First-principles data

DFT-r2SCAN run on Li4Be3(AsO4)3Cl (P-43n) finished: cV(298 K) = 0.748 J/g·K
DFT-r2SCAN run on monoclinic BaZn(SeO3)2 (P21/c) finished: cV(298 K) = 0.428 J/g·K
DFT-r2SCAN run on beta-CuGaO2 finished: cV(298 K) = 0.482 J/g·K
DFT-r2SCAN run on Ag2ZnSiS4 (Pc) finished: cV(298 K) = 0.405 J/g·K
r²SCAN+rVV10 run on orthorhombic HfNBr (Pmmn) finished: cV(298 K) = 0.227 J/g·K
DFT-r2SCAN run on monoclinic AuGaS2 (Cc) finished: cV(298 K) = 0.273 J/g·K
DFT-r2SCAN run on tetragonal Ba5Er8Zn4O21 (I4/m) finished: cV(298 K) = 0.305 J/g·K
r²SCAN+rVV10 run on monoclinic Mg3BiSb (P21/m) finished: cV(298 K) = 0.292 J/g·K
r²SCAN+rVV10 run on K4OBr2 (I4/mmm) finished: cV(298 K) = 0.504 J/g·K
r²SCAN+U run on triclinic Zn2V3O8 (P1) finished: cV(298 K) = 0.585 J/g·K
DFT-r2SCAN run on trigonal CaAg2Se2 (P-3m1) finished: cV(298 K) = 0.293 J/g·K
DFT-r2SCAN run on rhombohedral Lu3AlO6 (R-3) finished: cV(298 K) = 0.296 J/g·K
DFT-r2SCAN run on Li4SrP2 (R-3m) finished: cV(298 K) = 0.840 J/g·K
r²SCAN+rVV10 run on orthorhombic KCdCl3 (Pnma) finished: cV(298 K) = 0.464 J/g·K
r²SCAN+rVV10 run on rhombohedral Ba3SeF3 (R-3) finished: cV(298 K) = 0.305 J/g·K
DFT-r2SCAN run on trigonal MgSbAsO6 (P-31c) finished: cV(298 K) = 0.492 J/g·K
r²SCAN+U+rVV10 run on tetragonal Cs3FeBr5 (I4/mcm) finished: cV(298 K) = 0.258 J/g·K
DFT-r2SCAN run on Ca2(AsO4)Cl (Pbcm) finished: cV(298 K) = 0.618 J/g·K
DFT-r2SCAN run on monoclinic Na3TaF8 (C2/c) finished: cV(298 K) = 0.626 J/g·K
DFT-r2SCAN run on orthorhombic SrB4O7 (Pmn21) finished: cV(298 K) = 0.628 J/g·K
r²SCAN+rVV10 run on monoclinic Tl2PaI2Cl4 (C2/m) finished: cV(298 K) = 0.210 J/g·K
DFT-r2SCAN run on orthorhombic Cu(PF6)F (Imma) finished: cV(298 K) = 0.720 J/g·K
r²SCAN+rVV10 run on CsNaS (P4/nmm) finished: cV(298 K) = 0.382 J/g·K
DFT-r2SCAN run on Au3ScO6 (P-1) finished: cV(298 K) = 0.258 J/g·K